Computed values

We ran PET-OMat-S (machine-learned potential) on orthorhombic Cd1 Mg1 O4 Zn2 (Amm2) (+1.6% uniaxial strain along [010], other dimensions held) (remark: without LO-TO splitting) and found that its highest zone-center phonon is 549 cm-1.

When cubic Bi1 Na3 Se4 (I-43m) is calculated with DFT-PBEsol (remark: without LO-TO splitting), the highest zone-center phonon is 206 cm-1.